First-principles data

At the r²SCAN level, Sr2Pd6GaSi [C2/m] shows an electrons per atom (filled shells, Pd 4d) of 9.5, a band centre from the Fermi level (filled shells, Pd 4d) of -2.96 eV, an electrons per atom (filled shells, Ga 4s) of 1.3, a band centre from the Fermi level (filled shells, Ga 4s) of -6.83 eV, an electrons per atom (filled shells, Ga 4p) of 2.4 and a band centre from the Fermi level (filled shells, Ga 4p) of -2.68 eV. At the r2SCAN shifted to the HSE06 gap level, Na3MnNp2N6 [C2/m] shows a refractive index at long wavelengths of 2.60, an electronic permittivity of 6.78, a refractive index at 589 nm of 2.88, a birefringence at long wavelengths of 0.805, a birefringence at 589 nm of 1.083 and an onset of direct absorption at 1 per μm of 2.38 eV.